Crystal; Space group; Case; Functional; Result; experimental value
RuO2; P42/mnm; (110) surface, 6.3 Å film; DFT-PBEsol; WF 5.6 eV; RuO2 (P42/mnm): work function 4.95 eV (uniformly oxidised above 600 C)
V₂Au(001) slab; #12; thickness t = 5.9 Å; DFT-r2SCAN; surface energy γ 1.6 J m⁻²; -